{"compound": "α-cristobalite SiO2(101) with 4.9 single silanols per nm²", "system": "band of the antisymmetric deformation of CH3 bonded to Si (6 modes per cell) at the reacting site before the step O-SiMe3* + SiCl4 → O-SiCl3* + SiMe3Cl (earlier: SiMe3(NMe2) binds at O-H and loses NMe2 as HNMe2), 1.6 nm² cell", "method": "DFT (PBEsol)", "remark": "such values missed their lab check in r2SCAN+rVV10", "intensity-weighted band center in the harmonic approximation [cm⁻¹]": 1388}